DFT results

stepped Si(001)-2x1:H surface, SB steps, rebonded edge structure, reaction SiHCl3(g) + H* → SiHCl2* + HCl(g) (exchange with a surface group; the two bonds swap partners) at a surface Si atom that is rebonded to a step, 4.73 nm² cell by HSE06-D3(BJ)//r2SCAN+rVV10 (remark: not checked against measurements) -> activation barrier from the adsorbed state 1.87 eV, transition-state energy relative to the separated reactants 1.39 eV, backward barrier from the adsorbed products 1.35 eV, overall activation energy, largest rise from any state to a later one, with desorption included 1.87 eV
δ-ZnCl₂(100) surface, ligand transfer Cl* + H(Me2amd) → Me2amd* + HCl (Me2amd = N,N'-dimethylacetamidinate), which hands Me2amd to a top Zn atom (originally bonded to 4 Cl), 1.82 nm² cell by rev-vdW-DF2//r2SCAN+rVV10 (remark: r2SCAN+rVV10 missed its lab check on barriers; a lower path may exist; no saddle was found; other bonds change too; the product has a lower form) -> intrinsic activation energy (relative to the adsorbed reactant) 2.51 eV
normal-density SiO₂ continuous random network generated by bond switching, reaction Si-O + NH3 → Si-NH2 + H-O of one molecule with one Si-O bond, at one 1.63 Å bond picked for a low transition state, with the attacked Si bonded to 4 O, and the leaving O to 2 Si at an angle of 133° to the bond by rev-vdW-DF2 on r2SCAN+rVV10 geometries (remark: barely checked against measurements; the glass is a bond-switching model; other bonds change too; probably about 0.2 eV too low, to judge by coupled cluster on molecules; includes the molecule's move from another atom, where it may react more easily) -> activation energy relative to the molecule's lowest-energy state next to the bond 1.16 eV
a-Si₃N₄ surface bearing 4.3 NH₂ groups and 4.3 NH groups per nm², reaction C2H2N3* + H2 → triazole + H* at a full inhibitor layer of 1,2,4-triazole (bound by triazole + NH2* → C2H2N3* + NH3; 3.4 per nm²), 1.16 nm² cell by HSE06-D3(BJ)//r2SCAN+rVV10 (remark: r2SCAN+rVV10 missed its lab check on layers' densities and losses; its edge-sharing tetrahedra may be unusually reactive; one patch of a glass that a learned potential made; the slab has a lower form) -> Ea from the adsorbed state 3.20 eV, transition-state energy relative to the separated reactants 3.08 eV, net reaction energy with reactants and products at infinite separation 0.88 eV
clean TiN (100) facet, reaction BuCN → C5H8N* + H* (by C-H scission, on the surface's metal atoms; BuCN = pentanenitrile), 1.16 nm² cell by RPBE//r2SCAN+rVV10 (remark: r2SCAN+rVV10 missed its lab check on barriers) -> Ea from the adsorbed state 1.78 eV, transition-state energy relative to the separated reactants 1.83 eV
F-terminated α-Al₂O₃(0001) (15.3 F/nm²), ligand transfer F* + AlCl(CH3)2 → Cl* + AlF(CH3)2, which hands Cl to a top Al atom (originally bonded to 3 O and 3 F), 1.37 nm² cell by HSE06-D3(BJ)//r2SCAN+rVV10 (remark: r2SCAN+rVV10 missed its lab check on barriers; a surface atom is also pulled from its site) -> intrinsic activation energy (relative to the adsorbed reactant) 1.51 eV, transition-state energy relative to the separated reactants 1.01 eV, backward barrier from the adsorbed product state 0.33 eV
(100) surface of Si₀.₅Ge₀.₅ in the 2×1 reconstruction with one H at each end of every dimer, etch step (*GeH)(*Si)2SiF + HF(g) + H2O(g) → (*GeH)(*Si)SiF2 + *SiH + H2O(g) (HF breaking the Si-Si back bond, with H2O as the proton's relay), at the Si that starts bonded to F at 1.62, Si at 2.35, Si at 2.36 and Ge at 2.46 Å, whose 2.36 Å bond breaks, 1.22 nm² cell by RPBE//r2SCAN+rVV10 (remark: r2SCAN+rVV10 missed its lab check on barriers; one random arrangement of the alloy) -> energy barrier from the adsorbed reactants to the transition state 1.52 eV, transition-state energy relative to the separated reactants 1.21 eV, backward barrier from the surface-bound products 1.58 eV
clean ruthenium (0001) surface, reaction C6H13S* → C6H13* + S* at a full inhibitor layer of hexanethiol (bound by HexSH → C6H13S* + ½ H2; 5.7 per nm²), 1.57 nm² cell by r2SCAN+rVV10 (remark: this method missed its lab check on layers' densities and losses) -> kinetic barrier 0.78 eV